Simulation summary

formula  case  method  remark  result
Langmuir–Hinshelwood reaction Ir(CH2CHCH2)(CO)3* + H* → Ir(CO)3* + CH3CHCH2* on the Si termination of IrSi(011) (axis convention b < a < c)  -  harmonic transition-state theory on RPBE//rev-vdW-DF2  a lower path, on which other bonds change too, may exist; a much lower path may exist  log10 of the forward rate constant in s⁻¹ (200 °C, per site at unit coverages) 5.5; log10 of the forward rate constant in s⁻¹ (300 °C, per site at unit coverages) 7.2; log10 of the forward rate constant in s⁻¹ (400 °C, per site at unit coverages) 8.4; log10 of the backward rate constant in s⁻¹ (300 °C, per site at unit coverages) -1.0
elementary step Ta(CH3O)4(NH3)* → Ta(CH3O)4(NH2)* + H* on the N-terminated (10-11) surface of ε-phase TaN  -  harmonic transition-state theory on rev-vdW-DF2  this method missed its lab check on barriers  log10 of the forward rate constant in s⁻¹ (200 °C) 4.2; log10 of the forward rate constant in s⁻¹ (300 °C) 5.8; log10 of the forward rate constant in s⁻¹ (400 °C) 6.9
the reaction W(CO)3* → W(CO)2* + CO* on W(110)  -  harmonic transition-state theory on RPBE//rev-vdW-DF2  only an estimate, as no saddle converged  log10 of the forward rate constant in s⁻¹ (200 °C) 8.8; log10 of the forward rate constant in s⁻¹ (300 °C) 9.5; log10 of the forward rate constant in s⁻¹ (400 °C) 10.1; log10 of the backward rate constant in s⁻¹ (300 °C, per site at unit coverages) 7.3
the reaction CH3CH2CH2N(CH3)CH3* → CH3CHCH2N(CH3)CH3* + H* on Ni/Si-terminated NiSi(010) (axes b < a < c)  -  harmonic transition-state theory on r2SCAN+rVV10//rev-vdW-DF2  the same calculation in rev-vdW-DF2 missed its lab check on barriers  log10 of the forward rate constant in s⁻¹ (200 °C) 3.4; log10 of the forward rate constant in s⁻¹ (300 °C) 4.9; log10 of the forward rate constant in s⁻¹ (400 °C) 6.0; log10 of the backward rate constant in s⁻¹ (300 °C, per site at unit coverages) -2.7; log10 of the reaction probability per collision from the gas (300 °C) -0.6
reaction Rh(C2H4)2(acac)* → Rh(C2H4)2* + acac* on Rh(211) precovered with 7.3 CO per nm²  1.78 nm² cell, acac: acetylacetonate  harmonic transition-state theory on r2SCAN+rVV10//rev-vdW-DF2  the same calculation in rev-vdW-DF2 missed its lab check on clean surfaces' barriers; the barrier may be far too high, as the path may not begin at the reactant's lowest pose; a lower path may have been missed; the slab's lower magnetic state isn't used; may be too fast, as any rise to the separated fragments isn't counted  log10 of the forward rate constant in s⁻¹ (200 °C) 7.0; log10 of the forward rate constant in s⁻¹ (300 °C) 8.1; log10 of the forward rate constant in s⁻¹ (400 °C) 8.9; log10 of the reaction probability per collision from the gas (300 °C, if the layer doesn't block it) 0.0
reaction Al(Me-amd)(CH3)2* → Al(Me-amd)(CH3)* + CH3* on Al/Cu-terminated θ-CuAl2(101)  Me-amd: N,N'-dimethylacetamidinate  harmonic transition-state theory on optB88-vdW//rev-vdW-DF2  the same calculation in rev-vdW-DF2 missed its lab check on barriers  log10 of the forward rate constant in s⁻¹ (200 °C) 9.5; log10 of the forward rate constant in s⁻¹ (300 °C) 10.0; log10 of the forward rate constant in s⁻¹ (400 °C) 10.4; log10 of the backward rate constant in s⁻¹ (300 °C, per site at unit coverages) 7.9; log10 of the reaction probability per collision from the gas (300 °C) 0.0
Mo(C6H6)* + O* → Mo* + cyclo[CH(O)CHCHCHCHCH]* on Mo(321)  -  harmonic transition-state theory on optB88-vdW//rev-vdW-DF2  the same calculation in rev-vdW-DF2 missed its lab check on barriers; an adsorbate's ring lies on the surface, and has nearly left its metal; the barrier may be far too high, as the path may not begin at the reactant's lowest pose; the path's real top is probably higher; only an estimate, as no saddle converged  log10 of the forward rate constant in s⁻¹ (200 °C, per site at unit coverages) -12.6; log10 of the forward rate constant in s⁻¹ (300 °C, per site at unit coverages) -8.0; log10 of the forward rate constant in s⁻¹ (400 °C, per site at unit coverages) -4.8
surface dissociation step SiH2SiH2(ad) → 2 SiH2(ad) on Ti5Si3(0001), Si/Ti termination  -  harmonic transition-state theory on r2SCAN+rVV10//rev-vdW-DF2  the same calculation in rev-vdW-DF2 missed its lab check on barriers; run without spin, with rev-vdW-DF2's change with spin added; the program warned about an electronic state  log10 of the forward rate constant in s⁻¹ (200 °C) 4.1; log10 of the forward rate constant in s⁻¹ (300 °C) 5.7; log10 of the forward rate constant in s⁻¹ (400 °C) 6.8; log10 of the backward rate constant in s⁻¹ (300 °C, per site at unit coverages) 1.1
Ir(CH2CHCH2)3* → Ir(CH2CHCH2)2* + CH2CHCH2* on Ir(111) precovered with 7.4 O atoms/nm²  supercell area of 1.61 nm²  harmonic transition-state theory on RPBE//rev-vdW-DF2  may be too fast, as any rise to the separated fragments isn't counted; the reactant is unbound in this method, so this means little  log10 of the forward rate constant in s⁻¹ (200 °C) 5.8; log10 of the forward rate constant in s⁻¹ (300 °C) 7.0; log10 of the forward rate constant in s⁻¹ (400 °C) 7.7
the reaction Ru(acac)3* → Ru(CH3C(O)CHC(CH2)O)(acac)2* + H* on Ru(10-15) precovered with 4.1 CH3 per nm²  1.69 nm² cell, acac: acetylacetonate  harmonic transition-state theory on r2SCAN+rVV10//rev-vdW-DF2  the same calculation in rev-vdW-DF2 missed its lab check on clean surfaces' barriers; may be too fast, as any rise to the separated fragments isn't counted  log10 of the forward rate constant in s⁻¹ (200 °C) 4.7; log10 of the forward rate constant in s⁻¹ (300 °C) 6.0; log10 of the forward rate constant in s⁻¹ (400 °C) 6.9
AlI4* → AlI3* + I* on D0₂₃-ZrAl3(110), Al-terminated  -  harmonic transition-state theory on optB88-vdW//rev-vdW-DF2  the same calculation in rev-vdW-DF2 missed its lab check on barriers; no saddle, as the path falls straight to the products  log10 of the forward rate constant in s⁻¹ (200 °C) 11.6; log10 of the forward rate constant in s⁻¹ (300 °C) 11.8; log10 of the forward rate constant in s⁻¹ (400 °C) 11.9; log10 of the backward rate constant in s⁻¹ (300 °C, per site at unit coverages) 1.1
scission of surface-bound CNH2 into surface-bound NH2 and a carbon adatom on the Al/Ru termination of RuAl(110)  -  harmonic transition-state theory on RPBE//rev-vdW-DF2  -  log10 of the forward rate constant in s⁻¹ (200 °C) -1.4; log10 of the forward rate constant in s⁻¹ (300 °C) 1.1; log10 of the forward rate constant in s⁻¹ (400 °C) 2.8; log10 of the backward rate constant in s⁻¹ (300 °C, per site at unit coverages) 2.9
splitting of chemisorbed Al(CH3)F into adsorbed Al(CH3) and a fluorine adatom on Al-terminated NiAl(100)  -  harmonic transition-state theory on r2SCAN+rVV10//rev-vdW-DF2  the same calculation in rev-vdW-DF2 missed its lab check on barriers  log10 of the forward rate constant in s⁻¹ (200 °C) 7.6; log10 of the forward rate constant in s⁻¹ (300 °C) 8.5; log10 of the forward rate constant in s⁻¹ (400 °C) 9.2; log10 of the backward rate constant in s⁻¹ (300 °C, per site at unit coverages) 4.9
the reaction IrCl(CO)3* → IrCl(CO)2* + CO* on Al/Ir-terminated IrAl(110) precovered with 5.9 Cl per nm²  1.02 nm² cell  harmonic transition-state theory on rev-vdW-DF2  this method missed its lab check on clean surfaces' barriers; the layer rearranges into a higher form than its reference, and a lower one may exist; an adsorbed state may be short-lived; the surface itself rearranges; may be too fast, as any rise to the separated fragments isn't counted; further bonds break past the saddle  log10 of the forward rate constant in s⁻¹ (200 °C) 8.2; log10 of the forward rate constant in s⁻¹ (300 °C) 9.0; log10 of the forward rate constant in s⁻¹ (400 °C) 9.6
the reaction Mo(PF3)6* → Mo(PF3)5* + PF3* on Mo/N-terminated β-Mo2N(001)  -  harmonic transition-state theory on r2SCAN+rVV10//rev-vdW-DF2  the same calculation in rev-vdW-DF2 missed its lab check on barriers; a lower path, on which other bonds change too, may exist; only an estimate, as no saddle converged; further bonds break past the saddle  log10 of the forward rate constant in s⁻¹ (200 °C) 5.5; log10 of the forward rate constant in s⁻¹ (300 °C) 6.6; log10 of the forward rate constant in s⁻¹ (400 °C) 7.4; log10 of the backward rate constant in s⁻¹ (300 °C, per site at unit coverages) -17.2; log10 of the reaction probability per collision from the gas (300 °C) -3.3
bond cleavage in adsorbed SiF2CH3 yielding SiFCH3* + F* on the Mo/Si termination of tetragonal MoSi2(110)  -  harmonic transition-state theory on RPBE//rev-vdW-DF2  -  log10 of the forward rate constant in s⁻¹ (200 °C) 5.3; log10 of the forward rate constant in s⁻¹ (300 °C) 6.6; log10 of the forward rate constant in s⁻¹ (400 °C) 7.6; log10 of the backward rate constant in s⁻¹ (300 °C, per site at unit coverages) 11.2